Computed values

Crystal & Symmetry & Case & Theory & Electron affinity [eV] \\
\hline
orthorhombic perovskite InBiO3 & Pna21 & (100) surface, thickness t = 6.0 Å & PBEsol+D3 & 3.6 \\
AgRaPoF & P4/nmm & (101) surface, thickness t = 8.4 Å & HSE06 & 1.9 \\
CsGaP & Immm & (100) surface, 7.7 Å film & LDA & 3.0 \\
AlGa3Sc2N6 & Cmmm & (010) surface, thickness t = 19.2 Å & r²SCAN & 3.1 \\
LiC2HO2 & P-1 & (110) surface, 8.9 Å film & mTASK & 2.6 \\
AuUCsTe3 & Cmcm & (110) surface, thickness t = 4.2 Å & r²SCAN & 3.4 \\
SbAlTe3 & P-1 & (100) surface, 8.1 Å film & SCAN+rVV10 & 4.2 \\
KScO2 & P63/mmc & (11-20) surface, 6.4 Å film & HSE12 & 0.7 \\